Calculated properties

LiNCO (Cmcm) was studied in PBEsol+D3(BJ) (remark: doubtful: it includes the strain energy of another functional's geometry), where its E_f equals -0.27 eV/atom.

Hg2PI2 (P-1, triclinic) was studied in HSE06+D3(BJ), where its E_f equals -0.39 eV/atom.